DFT results

Compound, Symmetry, Functional, Result
Cs3PO4, Imm2, "r2SCAN, of the electrons alone, at long wavelengths", refractive index n 1.646; Δn 0.016
La2BeO4, Pnma, "r2SCAN, of the electrons alone, at long wavelengths", refractive index n 1.965; Δn 0.085
La4O4Se3, Amm2, "r2SCAN, of the electrons alone, at long wavelengths", refractive index n 2.672; Δn 1.094
KCu3S2, C2/m, "r2SCAN, of the electrons alone", refractive index n 2.680
Ac(CN2)Cl, P21/m, "r2SCAN, of the electrons alone, at long wavelengths", refractive index n 1.994; Δn 0.348
Na2Mg(PO4)F, Pbcn, "r2SCAN, of the electrons alone, at long wavelengths", refractive index n 1.513; Δn 0.011
Cs2K7O3I3, P4/mmm, "r2SCAN, of the electrons alone, at long wavelengths", refractive index n 1.742; Δn 0.042
lithium fluoroborate (LiBF4), I4_1/amd, "PBEsol, of the electrons alone", refractive index n 1.389; Δn 0.012
CsBa2Nb3O10, P4/mmm, "r2SCAN, of the electrons alone, at long wavelengths", refractive index n 2.099; Δn 0.170
Cs2BiReO6, R3, "r2SCAN, of the electrons alone, at long wavelengths", refractive index n 1.833; Δn 0.097
ScAl3O6, P1, "r2SCAN, of the electrons alone, at long wavelengths", refractive index n 1.637; Δn 0.066
Na3BN2, I4/mmm, "r2SCAN, of the electrons alone, at long wavelengths", refractive index n 1.740; Δn 0.115